Simulation summary

We ran r²SCAN+rVV10 on (N2H6)(C2O2N8) (space group P-1) and found that its mean Bader basin volume (C) is 6.5 Å³, its mean Bader basin volume (H) is 2.1 Å³, its mean Bader basin volume (O) is 15.3 Å³ and its mean Bader basin volume (N) is 11.4 Å³.
We ran DFT (r2SCAN) on Y5Ta2O12 (space group C2/m) and found that its mean Bader basin volume (Y) is 12.6 Å³, its mean Bader basin volume (Ta) is 9.4 Å³ and its mean Bader basin volume (O) is 14.4 Å³.
When Sc5HfRu6 (space group Immm) is calculated with DFT (r2SCAN), the mean Bader basin volume (Sc) is 10.0 Å³, the mean Bader basin volume (Hf) is 13.2 Å³ and the mean Bader basin volume (Ru) is 22.2 Å³.
We ran DFT (r2SCAN) on Mo5SiB2 (space group I4/mcm) and found that its mean Bader basin volume (Mo) is 13.7 Å³, its mean Bader basin volume (Si) is 14.1 Å³ and its mean Bader basin volume (B) is 9.0 Å³.
We ran r²SCAN+U on Fe2GeO4 (space group I41/a) and found that its mean Bader basin volume (Fe) is 9.0 Å³, its mean Bader basin volume (Ge) is 7.9 Å³ and its mean Bader basin volume (O) is 12.3 Å³.
We ran r²SCAN+rVV10 on LaY2Te3 (space group P-3m1) and found that its mean Bader basin volume (La) is 24.9 Å³, its mean Bader basin volume (Y) is 17.3 Å³ and its mean Bader basin volume (Te) is 41.1 Å³.
When Ba5Mg4In (space group P4/mmm) is calculated with DFT (r2SCAN), the mean Bader basin volume (Ba) is 35.5 Å³, the mean Bader basin volume (Mg) is 46.6 Å³ and the mean Bader basin volume (In) is 48.9 Å³.
We ran DFT (r2SCAN) on WMo4 (space group C2/m) and found that its mean Bader basin volume (W) is 16.8 Å³ and its mean Bader basin volume (Mo) is 15.4 Å³.
When Ti3Mn4Al (space group P4/mmm) is calculated with DFT (r2SCAN), the mean Bader basin volume (Ti) is 11.1 Å³, the mean Bader basin volume (Mn) is 17.3 Å³ and the mean Bader basin volume (Al) is 12.9 Å³.
When Ca5Ag (space group C2/m) is calculated with DFT (r2SCAN), the mean Bader basin volume (Ca) is 27.1 Å³ and the mean Bader basin volume (Ag) is 59.9 Å³.
We ran r²SCAN+rVV10 on C18H8S6 (space group P21/c) and found that its mean Bader basin volume (C) is 10.5 Å³, its mean Bader basin volume (H) is 6.5 Å³ and its mean Bader basin volume (S) is 25.2 Å³.
When C8H40N4O16P4 (space group P21/c) is calculated with r²SCAN+rVV10, the mean Bader basin volume (C) is 9.7 Å³, the mean Bader basin volume (H) is 4.4 Å³, the mean Bader basin volume (P) is 2.8 Å³, the mean Bader basin volume (O) is 16.8 Å³ and the mean Bader basin volume (N) is 10.7 Å³.
We ran DFT (r2SCAN) on La2ScRh4Sn3 (space group P-4m2) and found that its mean Bader basin volume (La) is 22.8 Å³, its mean Bader basin volume (Sc) is 11.9 Å³, its mean Bader basin volume (Rh) is 23.6 Å³ and its mean Bader basin volume (Sn) is 21.8 Å³.
We ran r²SCAN+rVV10 on Na2TlAsBr6 (space group R3) and found that its mean Bader basin volume (Na) is 9.6 Å³, its mean Bader basin volume (Tl) is 32.1 Å³, its mean Bader basin volume (As) is 16.1 Å³ and its mean Bader basin volume (Br) is 39.6 Å³.
We ran DFT (r2SCAN) on Ba4HfRu3O12 (space group R-3m) and found that its mean Bader basin volume (Ba) is 22.2 Å³, its mean Bader basin volume (Hf) is 9.7 Å³, its mean Bader basin volume (Ru) is 10.3 Å³ and its mean Bader basin volume (O) is 12.5 Å³.
When Y6PtBi2 (space group P-62m) is calculated with r²SCAN+rVV10, the mean Bader basin volume (Y) is 20.3 Å³, the mean Bader basin volume (Pt) is 42.4 Å³ and the mean Bader basin volume (Bi) is 44.6 Å³.
When Ca2Co5Si4 (space group Fmmm) is calculated with DFT (r2SCAN), the mean Bader basin volume (Ca) is 12.9 Å³, the mean Bader basin volume (Co) is 15.4 Å³ and the mean Bader basin volume (Si) is 14.8 Å³.
We ran DFT (r2SCAN) on SrRuVO6 (space group P3) and found that its mean Bader basin volume (Sr) is 17.5 Å³, its mean Bader basin volume (Ru) is 10.1 Å³, its mean Bader basin volume (V) is 6.3 Å³ and its mean Bader basin volume (O) is 14.4 Å³.
We ran DFT (r2SCAN) on Mg2FeRuGe2 (space group Ibam) and found that its mean Bader basin volume (Mg) is 6.4 Å³, its mean Bader basin volume (Fe) is 14.0 Å³, its mean Bader basin volume (Ru) is 19.7 Å³ and its mean Bader basin volume (Ge) is 26.8 Å³.
We ran DFT (r2SCAN) on AcAlWO6 (space group P-31c) and found that its mean Bader basin volume (Al) is 3.2 Å³, its mean Bader basin volume (Ac) is 22.3 Å³, its mean Bader basin volume (W) is 8.6 Å³ and its mean Bader basin volume (O) is 14.4 Å³.
When Sr4Pt2Ga3 (space group C2/m) is calculated with DFT (r2SCAN), the mean Bader basin volume (Sr) is 23.7 Å³, the mean Bader basin volume (Pt) is 30.5 Å³ and the mean Bader basin volume (Ga) is 29.4 Å³.
We ran DFT (r2SCAN) on ZrGaAl6 (space group Cmmm) and found that its mean Bader basin volume (Zr) is 16.4 Å³, its mean Bader basin volume (Ga) is 20.4 Å³ and its mean Bader basin volume (Al) is 16.5 Å³.
We ran DFT (r2SCAN) on W5Ge3 (space group I4/mcm) and found that its mean Bader basin volume (W) is 15.4 Å³ and its mean Bader basin volume (Ge) is 14.6 Å³.
When Sr2Ga5Al3 (space group Ibam) is calculated with DFT (r2SCAN), the mean Bader basin volume (Sr) is 19.4 Å³, the mean Bader basin volume (Ga) is 26.2 Å³ and the mean Bader basin volume (Al) is 14.3 Å³.
When NaAgS5 (space group P2/c) is calculated with r²SCAN+rVV10, the mean Bader basin volume (Na) is 9.5 Å³, the mean Bader basin volume (Ag) is 22.3 Å³ and the mean Bader basin volume (S) is 26.1 Å³.
When Ti5Fe4Ni (space group P4/mmm) is calculated with DFT (r2SCAN), the mean Bader basin volume (Ti) is 9.8 Å³, the mean Bader basin volume (Fe) is 16.4 Å³ and the mean Bader basin volume (Ni) is 16.5 Å³.
When C16H19NO2 (space group P21) is calculated with r²SCAN+rVV10, the mean Bader basin volume (C) is 9.4 Å³, the mean Bader basin volume (H) is 6.7 Å³, the mean Bader basin volume (O) is 16.3 Å³ and the mean Bader basin volume (N) is 10.7 Å³.
We ran r²SCAN+U on Ca2TaMoO6 (space group C2/m) and found that its mean Bader basin volume (Ca) is 12.0 Å³, its mean Bader basin volume (Ta) is 8.8 Å³, its mean Bader basin volume (Mo) is 12.1 Å³ and its mean Bader basin volume (O) is 13.2 Å³.
We ran r²SCAN+U+rVV10 on CsV2I8 (space group P-1) and found that its mean Bader basin volume (Cs) is 41.3 Å³, its mean Bader basin volume (V) is 12.7 Å³ and its mean Bader basin volume (I) is 49.5 Å³.
We ran r²SCAN+rVV10 on C12H10Cd2N16 (space group P-1) and found that its mean Bader basin volume (Cd) is 15.7 Å³, its mean Bader basin volume (C) is 9.5 Å³, its mean Bader basin volume (N) is 14.6 Å³ and its mean Bader basin volume (H) is 6.1 Å³.
We ran DFT (r2SCAN) on FeAuZn (space group P4/nmm) and found that its mean Bader basin volume (Fe) is 12.3 Å³, its mean Bader basin volume (Au) is 19.1 Å³ and its mean Bader basin volume (Zn) is 11.9 Å³.
We ran DFT (r2SCAN) on ScMnFeC2 (space group I-4m2) and found that its mean Bader basin volume (Sc) is 10.0 Å³, its mean Bader basin volume (Mn) is 8.9 Å³, its mean Bader basin volume (Fe) is 9.5 Å³ and its mean Bader basin volume (C) is 11.3 Å³.